When the reaction Ru(dmbd)(CO)3 → Ru(dmbd)(CO)2* + CO (Ru(dmbd)(CO)3 = tricarbonyl(2,3-dimethylbutadiene)ruthenium) at a full inhibitor layer of acetic acid (bound by AcOH + OH* → C2H3O2* + H2O; 0.7 per nm²) on SiOCH model surface of methylated a-SiO₂ (2.8 Si-CH₃/nm², 1.4 OH/nm²) (supercell area of 1.45 nm²) is calculated with r²SCAN+rVV10 (remark: not checked against measurements; an unconfirmed saddle; one patch of a glass that a learned potential made; the slab may have a lower form), the TS energy relative to separated reactants is 1.05 eV, the activation barrier from the adsorbed state is 1.65 eV and the transition-state destabilization by the inhibitor (positive if raised), inhibited minus uninhibited surface at their respective best sites is 0.12 eV. When the reaction N-H* + HfCp(NMe2)3 → N-Hf(C5H5)(NMe2)2* + HNMe2 (HfCp(NMe2)3 = (cyclopentadienyl)tris(dimethylamido)hafnium) at a full inhibitor layer of 1,2,4-triazole (bound by triazole + NH2* → C2H2N3* + NH3; 3.4 per nm²), less one molecule per cell, on a-Si₃N₄ slab terminated by NH₂ (4.3 nm⁻²) and NH (4.3 nm⁻²) (supercell area of 1.16 nm²) is calculated with r²SCAN+rVV10 (remark: not checked against measurements; a lower path may exist; an unconfirmed saddle; its edge-sharing tetrahedra may be unusually reactive; one patch of a glass that a learned potential made; the slab has a lower form), the TS energy relative to separated reactants is 0.22 eV, the activation barrier from the adsorbed state is 1.37 eV and the transition-state destabilization by the inhibitor (positive if raised), inhibited minus uninhibited surface at their respective best sites is 0.70 eV.